DFT results

* Mg2Ga2PN (Imma, no. 74): PBEsol (remark: doubtful: the cell and its end members may not have kept one structure) enthalpy of mixing ΔH_mix from the P4/nmm end members MgGaN and MgGaP 119.2 meV/atom
* Mg4Ga4P3N (I4mm): r²SCAN (remark: doubtful: the cell and its end members may not have kept one structure) enthalpy of mixing ΔH_mix from the P4/nmm end members MgGaN and MgGaP 72.25 meV/atom